First-principles data

Crystal  Space group  Functional  Result  measured
trigonal Pu2O2CN2  #164  r2SCAN  valence-band separation Ev1 − Ev2 within the VBM spin channel 0.09 eV  -
rhombohedral Y8GeTe3S3  #166  r2SCAN+rVV10  B0 71 GPa  -
orthorhombic ZnCu2MgSr2  #72  r2SCAN  unscreened intraband plasma energy 4.24 eV; smallest principal value of unscreened ħω_p 2.77 eV; energy of the lowest-lying plasmon 10.30 eV; plasmonic FOM (−Re ε/Im ε) at 633 nm 0.80; absorptance averaged over the solar spectrum in the opaque limit 28 %; T_vis of a 10 nm film 36 %  -
monoclinic BiPtPd  #12  r2SCAN  electron occupation of the 6p subshell per bismuth atom 3.0; occupied Bi 6p band center relative to the Fermi level -3.80 eV  -
TlYMo2O8  P-3m1  r2SCAN  electron occupation of the 4d subshell per molybdenum atom 3.4; DOS-weighted average of E − E_VBM over occupied Mo 4d states -3.50 eV; electron occupation of the 2p subshell per oxygen atom 4.8; DOS-weighted average of E − E_VBM over occupied O 2p states -1.78 eV  -
monoclinic Eu2SiS4  #11  r2SCAN  shear modulus G 18.3 GPa; modulus of elasticity 47.5 GPa; Poisson's ratio σ 0.30; D_calc 4.61 g/cm^3; bulk modulus −V(∂P/∂V) 39.2 GPa; AU 2.3  density = 4.561 g/cm³ (monoclinic, single crystal, calculated from X-ray cell)
tetragonal Ni2TbP2  #139  r2SCAN  resistivity × MFP, worst axis 16.9 ×10⁻¹⁶ Ω m²  -
Ni2Mn3Sb(PO4)6  P1  r2SCAN+U  theoretical minimum direct energy gap 1.10 eV; theoretical band-gap energy (incl. SOC) 1.07 eV  -
hexagonal CdSHBr  #186  HSE06  theoretical minimum direct energy gap 3.69 eV; theoretical band-gap energy (incl. SOC) 3.62 eV  -
rhombohedral RaFr2P2O6  #166  r2SCAN  energy separation ΔE to the next valence band 0.58 eV  -
monoclinic TiFe2Cl8  #12  r2SCAN+U+rVV10  total magnetic moment per atom 0.00 μB per atom  -
orthorhombic PdIrTa  #63  r2SCAN  mean atoms-in-molecules (AIM) charge on Ta 1.58 e; mean atoms-in-molecules (AIM) charge on Ir -1.14 e; mean atoms-in-molecules (AIM) charge on Pd -0.44 e  -
tetragonal ZnLiCsPo2  #119  r2SCAN+rVV10 shifted to the HSE06 gap  theoretical absorption edge offset above Eg 0.07 eV; direct-transition absorption onset at α = 10 × 10⁴ cm⁻¹ 2.52 eV; direct contribution to the absorption coefficient at 589 nm 4.6 per μm; theoretical maximum power conversion efficiency of a 0.5 μm thick solar cell from direct absorption 28.6 %  -
tetragonal Ru2LaSb2  #129  r2SCAN  E_f -0.61 eV per atom  -
tetragonal Hf3Ba8Sb4O24  #139  r2SCAN  shear modulus G 89.0 GPa; modulus of elasticity 220 GPa; Poisson's ratio σ 0.24; D_calc 7.34 g/cm^3; bulk modulus −V(∂P/∂V) 141 GPa; AU 0.00  -
orthorhombic Rh5Ca2Ge4  #69  r2SCAN  density of states at the Fermi energy 0.45 per eV per atom  -